Calculated properties

Within PET-OMAD-S (machine-learned potential), ordered In0.5Ga0.5AlBSb3 [C2, monoclinic] is found to have an E_f of 0.2 eV atom⁻¹. Within DFT-PBEsol, Ni4Co2Fe3Mn3 [P4mm, tetragonal] is found to have an E_f of 0.0 eV atom⁻¹. CuAuK4As2 [C2/m, monoclinic] was studied in SCAN (remark: doubtful: it includes the strain energy of another functional's geometry), where its E_f equals -0.6 eV atom⁻¹. Hf5CN4 [C2/m, monoclinic] was studied in MACE-MPA-0 (machine-learned potential), where its E_f equals -1.7 eV atom⁻¹. Within r2SCAN+D3(BJ), SnTiHfS6 [Cm, monoclinic] is found to have an E_f of -1.3 eV atom⁻¹. Within DFT-r2SCAN, SnCoFeCuGe [Pmma, orthorhombic] (remark: doubtful) is found to have an E_f of 0.1 eV atom⁻¹. Ag3AsS4 (silver thioarsenate) [I-42m, tetragonal] was studied in DFT-HSE06, where its E_f equals -0.2 eV atom⁻¹. Nb6Mo5Pt [Immm] was studied in DFT-HSE06 (remark: doubtful: it includes the strain energy of another functional's geometry), where its E_f equals -0.3 eV atom⁻¹. Within DFT-r2SCAN, MgRh3In2 [P4/mmm] is found to have an E_f of -0.6 eV atom⁻¹. Within PET-MAD-S 1.6+D3(BJ) (machine-learned potential), CsClF [I4/mmm] is found to have an E_f of -2.1 eV atom⁻¹. alpha-rubidium telluride was studied in DFT-HSE06, where its E_f equals -1.1 eV atom⁻¹. Within DFT-r2SCAN, MgBeCd4Zn2Te8 [Cm] is found to have an E_f of -0.6 eV atom⁻¹.